Compound & Case & Method & Remark & Result \\
\hline
unsupported (112) nanosheet comprising 4 cationic layers of t-Hf$_{0.5}$Zr$_{0.5}$O$_2$ (P42/nmc) & hkl relative to a 3.6 Å × 3.6 Å × 5.2 Å cell, alternating Hf and Zr cation planes, unpassivated & HSE06 on r2SCAN+rVV10 geometries & not checked against measurements & polymorph energy of the bulk from which the slab was cut, measured from the monoclinic (P21/c) bulk 124.8 meV per cation \\
single P_Si defect 1.9 Å beneath the Si-terminated PtSi(011) surface & lattice parameters b < a < c & RPBE on rescaled rev-vdW-DF2 geometries & the same calculation in rev-vdW-DF2 missed its lab check on pure metals & E$_{subst}$ for P replacing Si, with μ(P) = E(PH$_3$, gas) − (3/2)E(H$_2$, gas) and μ(Si) = E(solid Si) per atom 0.95 eV; energy of the impurity at this site relative to the same kind of site 5.1 Å deep (negative means more stable here) -0.17 eV \\
hydroxyl-terminated α-Al$_2$O$_3$(0001) (bridging OH, 15.3 nm⁻²) & ordered monolayer of the aminosilane C16H21NSi (O-H* + R-SiMe2(NMe2) → O-SiMe2R* + HNMe2, R = biphenyl-4-yl), coverage 2.04 molecules nm⁻², 2 per surface cell & rev-vdW-DF2 & this kind of calculation missed its lab check; such tilts were far too large & mean chain tilt from the substrate normal 53.5 ° \\
SiIOC(CH$_3$)(CHC(CH$_3$)(O))(ads) → SiOC(CH$_3$)(CHC(CH$_3$)(O))(ads) + I(ads) on NiSi(111) (Ni/Si-terminated) & - & harmonic transition-state theory on RPBE//rev-vdW-DF2 & the surface itself rearranges & log10 of the backward rate constant in site⁻¹ s⁻¹ at 300 °C and unit coverages 0.3 \\